Task: estimate the HSE06 on r²SCAN geometries result for an O atom (bonded to 4 In; 2.98 Å from the defect) at an O vacancy (charge 0; the missing O was bonded to 3 In; nearest metals In at 1.6 Å, In at 1.8 Å, In at 2.3 Å, Ga at 3.6 Å and In at 3.8 Å) in amorphous InGaO_x (In/Ga = 3/1) (remark: such values missed their lab check; a learned potential made the glass).
Answer: quadrupole coupling C_Q of ¹⁷O 0.93 MHz

Task: estimate the DFT-r2SCAN result for Re_Si at the perfect screw dislocation in Si (elemental silicon) (space group No. 227) (Burgers vector 1/2⟨110⟩, line along ⟨110⟩, core structure: glide set, reconstructed with a double period, one defect per 15.4 Å of line) (remark: this method missed its lab check).
Answer: binding energy to the dislocation (positive if they attract, Fermi level 0.21 eV above the valence band) 0.90 eV and binding energy to the dislocation (positive if they attract, Fermi level 0.57 eV above the valence band) 0.86 eV

Task: estimate the r²SCAN+rVV10 result for the reaction O-Pd(acac)* + N2H4 → O-Pd(NHNH2)* + Hacac (co-reactant's ligand exchange; following O-H* + Pd(acac)2 → O-Pd(acac)* + Hacac; the grafted Pd is bonded to one O and one OH of the surface) on (101) surface of α-cristobalite SiO2 with 4.9 Q³ silanols per nm² (simulation cell of area 1.63 nm²).
Answer: calculated gap of the thin slab with its surface states (before the step) 2.65 eV and calculated gap of the thin slab with its surface states (at the transition state) 2.50 eV

Task: estimate the r²SCAN on r²SCAN+rVV10 geometries result for a Br atom (in Br3Sn; bonded to Sn) of the adsorbed product of the step O-H* + SnBr4 → O-SnBr3* + HBr on hydroxylated (0001) surface of wurtzite ZnO with 5.6 bridging OH groups per nm² (θ = 0.92 nm⁻²) (remark: the slab has an unscreened polarization field; the product may have lower forms; less sure, as electrons probably drifted into a level that the hole pulls down).
Answer: Bader charge of Br (with the core hole, counting its charge) 0.17 e and adsorbate's gain of Bader electrons with the core hole (which overstates the charge transfer) 0.35

Task: estimate the DFT-HSE06 result for interstitial N next to interstitial N in wurtzite AlN (space group P63mc) (charge +1, spin 1/2, about C1 symmetry, nucleus: Al with 4 N at 1.87 to 1.88 Å, 2.66 Å from the atom with the most spin) (remark: the isotropic part lacks core polarization).
Answer: principal ²⁷Al hyperfine value (smallest in size) 13.5 MHz, principal ²⁷Al hyperfine value (middle in size) 13.8 MHz and principal ²⁷Al hyperfine value (largest in size) 19.1 MHz

Q: What does r²SCAN ΔSCF give for an In atom (with a share of the trapped electrons; neighbours O at 2.09, 2.16, 2.23 and 2.49 Å; nearest metal In at 2.75 Å; 3.03 Å from the defect) at interstitial H (charge -1; as a hydroxyl; nearest metals Zn at 2.3 Å, Zn at 2.4 Å, In at 3.0 Å, Ga at 3.0 Å and In at 3.0 Å) in a-InGaZnO4 (cooling rate 270 K/ps) (remark: not checked against measurements; a learned potential made the glass; metals trap two of the electrons, and in HSE06 such forms are almost never as stable as charge +1; without the cell's charged background, about 0.2 eV higher per unit of positive charge)?
A: The core-level In 3d binding-energy shift (relative to its element's mean in the defect-free film) is 0.06 eV.

Q: What does B3LYP-D4/C-PCM give for the first intermediate of H2O2-mediated aqueous oxidation of the Ga-P bond in Ga(OH)2(H2O)-PH2, a cluster representing GaP (4 further explicit waters, etchant at 1 mol/L, multistep oxidation; at this point: with the bond whole and a new group other than water on the metal)?
A: The Ga-P distance (bond to the leaving group) is 2.331 Å.

Q: What does r²SCAN-D4/SMD//B3LYP-D4 give for the aqueous cleavage of the Si-H bond of Si(SiH3)2(OH)-H (a cluster model of silicon) by water (helped by H3PO4) (3 further explicit waters, etchant at 1 mol/L, an alternative to the lowest path found, direct path with no adduct) (remark: this method missed its lab check)?
A: The Gibbs energy barrier at 25 °C (largest rise from the reactants or any minimum reached first) is 93.5 kJ/mol.

Task: estimate the PBEsol on r²SCAN geometries result for F on C's site (2.1 Å into the electrode from the electrode's outer plane; nearest its centre are F at 0.0 Å, Ti at 2.1 Å and Ti at 2.1 Å) in a stack of metal-insulator-metal stack (monoclinic HfO2(001), Ti3AlC(001) electrodes) (remark: atoms' shifts narrowly missed their lab check; one small model of the interface; includes a wider rearrangement of the stack; the stack's own moments are left out).
Answer: initial-state Al 2p binding-energy shift caused by the defect (one atom 3.5 Å from the defect's centre, the highest in value of 3 sorts there) 0.11 eV, initial-state Al 2p binding-energy shift caused by the defect (one atom 3.6 Å from the defect's centre) 0.01 eV, initial-state Al 2p binding-energy shift caused by the defect (one atom 3.7 Å from the defect's centre) 0.00 eV, initial-state C 1s binding-energy shift caused by the defect (one atom 4.0 Å from the defect's centre) 0.04 eV and initial-state C 1s binding-energy shift caused by the defect (one atom 4.1 Å from the defect's centre) 0.06 eV

Q: What does DFT-r2SCAN give for an O atom (bonded to 1 Ga and 2 Zn; 3.86 Å from the defect) at interstitial H (charge +1; as a hydroxyl; nearest metals Zn at 2.4 Å, Zn at 2.5 Å, Zn at 2.5 Å, Ga at 3.0 Å and Zn at 3.0 Å) in amorphous GaZnO_x (Ga/Zn = 1/1) (remark: not checked against measurements; a learned potential made the glass; without the cell's charged background, about 0.2 eV higher per unit of positive charge; with the core hole its sign may differ)?
A: The initial-state O 1s binding-energy shift (relative to its element's mean in the defect-free film) is -0.13 eV and the initial-state O 1s binding-energy shift (relative to the same atom without the defect) is 0.29 eV.

Task: estimate the LAK on r²SCAN geometries result for Y-doped InGaZnO4 (R3m, 6.25% of Zn sites, 7.7×10²⁰ cm⁻³) (crystal with separate Ga and Zn layers, neutral dopants in a periodic supercell, undoped r2SCAN lattice parameters, without SOC) (remark: the same calculation in HSE06 missed its lab check).
Answer: optical effective mass along c (undoped host with as many electrons in rigid bands) 0.400 m_e and optical effective mass perpendicular to c (undoped host with as many electrons in rigid bands) 0.391 m_e

Q: What does DFT-r2SCAN give for the Si_In–V_In pair in bixbyite diindium trioxide (space group No. 206) (charge -2, C1 symmetry, local vibrational mode: the 3rd highest of 4) (remark: its lab check passed, but had no case like this)?
A: The harmonic wavenumber is 816 cm-1 and the harmonic wavenumber (³⁰Si in place of ²⁸Si at the defect's Si) is 806 cm-1.